Computed values

We ran r²SCAN+rVV10 on BaMg2Bi2(0001) on top of InP(111)B and found that its interface separation energy is 1.21 J/m2, its shortest nearest-neighbour distance across the interface is 2.43 angstrom and its interfacial dipole shift is -1.12 eV.
When Im-3m Nb(110) on Fd-3m ZnAl2O4(110) is calculated with r²SCAN+rVV10 with HSE06 band edges (remark: this method failed a lab check: a barrier's change between two metals on one substrate), the Schottky barrier height for electrons is 1.80 eV and the Schottky barrier height for holes is 4.24 eV.
When ZnSiO3(110) on top of V2O5(001) is calculated with r²SCAN+rVV10, the interface separation energy is 0.286 J/m2, the shortest nearest-neighbour distance across the interface is 2.10 angstrom and the interfacial dipole shift is 0.388 eV.
We ran r²SCAN+rVV10 with HSE06 band edges on a film of Bi2TeO5(100) on BaWO4(001) and found that its valence band offset ΔEv (positive if lower in BaWO4) is 2.01 eV and its conduction band offset ΔEc (positive if lower in BaWO4) is -1.12 eV.
When I-42d CuBS2(110) on P21/c XeF3(10-1) is calculated with r²SCAN+rVV10, the interface separation energy is 1.14 J/m2, the shortest nearest-neighbour distance across the interface is 1.36 angstrom and the interfacial dipole shift is -1.16 eV.
We ran r²SCAN+rVV10 with HSE06 band edges on 1L-arsenene supported on Ni(100) (remark: the sheet didn't stay whole; this method failed a lab check: a barrier's change between two contacts, against spectra) and found that its Schottky barrier height for electrons is 0.924 eV and its Schottky barrier height for holes is 1.18 eV.
When Al3Cu2 (P-3m1, trigonal) is calculated with r²SCAN, the calculated density is 4.75 g/cm³, the formation energy with respect to competing phases is 29 meV/atom, the E_coh is 3.91 eV per atom and the total density of states (TDOS) at EF is 0.19 per eV per atom.
We ran r²SCAN+rVV10 with HSE06 band edges on an AlB2-type YSi2(10-11)/InGaSb2(100) [zincblende (110)] stack (remark: this method failed a lab check: a barrier's change between two metals on one substrate) and found that its Schottky barrier height for electrons is 0.0470 eV and its Schottky barrier height for holes is 0.0654 eV.
We ran r²SCAN on the (110) facet of D03 Fe3Ge and found that its E_surf is 1.70 J/m2.
When a film of RuGa2(111) on BaMg2Sb2(10-11), lattice match 2 is calculated with r²SCAN+rVV10 with HSE06 band edges, the valence band offset ΔEv (positive if lower in BaMg2Sb2) is 0.887 eV and the conduction band offset ΔEc (positive if lower in BaMg2Sb2) is 0.311 eV.
We ran r²SCAN+rVV10 on I41md NbP(103) on P63/mmc La(0001) and found that its interface separation energy is 2.91 J/m2, its shortest nearest-neighbour distance across the interface is 2.79 angstrom and its CPD is 1.63 eV.
When NiO(100) on top of Ge(100) is calculated with r²SCAN+rVV10, the interface separation energy is 1.11 J/m2, the shortest nearest-neighbour distance across the interface is 2.40 angstrom and the interfacial dipole shift is -0.176 eV.
We ran r²SCAN on a Ti5Si3/CdS(000-1) stack and found that its γ_int is -0.541 J/m2.
We ran r²SCAN+rVV10 on Ru2Si(100) on top of Bi2S3(100) (remark: this method failed a lab check: work of separation) and found that its interface separation energy is 2.40 J/m2.
When a film of ZnF2(100) on HfSe2(0001) is calculated with r²SCAN+rVV10 with HSE06 band edges, the valence band offset ΔEv (positive if lower in HfSe2) is -4.07 eV and the conduction band offset ΔEc (positive if lower in HfSe2) is 1.09 eV.
We ran r²SCAN+rVV10 on I-4 Ni3P(100) on I4/mmm K2HgO2(001) (remark: this method failed a lab check: work of separation) and found that its interface separation energy is 0.773 J/m2.
We ran r²SCAN+rVV10 on Tb(10-10) on top of triclinic HfZrO4(001) [baddeleyite (001)], lattice match 2 and found that its shortest nearest-neighbour distance across the interface is 2.24 angstrom and its interfacial dipole shift is -0.286 eV.
When a film of tetragonal GeO2(110) on YCuO2(11-22), lattice match 2 is calculated with r²SCAN+rVV10 with HSE06 band edges, the valence band offset ΔEv (positive if lower in YCuO2) is -2.05 eV and the conduction band offset ΔEc (positive if lower in YCuO2) is -2.23 eV.
When an Au(110)/ScAlN2(010) [wurtzite (10-10)] stack, lattice match 3 is calculated with r²SCAN+rVV10 with HSE06 band edges (remark: this method failed a lab check: a barrier's change between two metals on one substrate), the Schottky barrier height for electrons is 2.68 eV and the Schottky barrier height for holes is 1.53 eV.
We ran r²SCAN+rVV10 on CrB(111) on top of Cu(100), lattice match 2 and found that its interface separation energy is 3.76 J/m2, its shortest nearest-neighbour distance across the interface is 1.97 angstrom and its CPD is 0.500 eV.
When monoclinic MoO2(100) on top of TaO2(100) is calculated with r²SCAN+rVV10, the interface separation energy is 2.96 J/m2, the shortest nearest-neighbour distance across the interface is 1.94 angstrom and the CPD is -0.370 eV.
We ran r²SCAN+rVV10 on Pd(110) on top of BAs(110) (remark: this method failed a lab check: work of separation) and found that its interface separation energy is 2.75 J/m2.
When a film of SrMoO4(001) on GaAs(100) is calculated with r²SCAN+rVV10 with HSE06 band edges, the valence band offset ΔEv (positive if lower in GaAs) is -4.43 eV and the conduction band offset ΔEc (positive if lower in GaAs) is -0.549 eV.
When an Ir gate electrode on a-Al2O3 is calculated with r²SCAN (remark: a learned potential made the glass; this method failed a lab check: effective work function on HfO₂), the Φm,eff is 4.86 eV.